DFT results

We ran PBEsol on FeCo6Ga3 (P21/m) and found that its shortest Ga–X distance (X in the first shell) is 2.396 Å and its maximum first-shell Ga–neighbour separation r_max is 2.865 Å.
We ran r²SCAN+rVV10 on triclinic MoNbHf4Se6Te6 (P1) and found that its net magnetization is 0.1 μB per atom.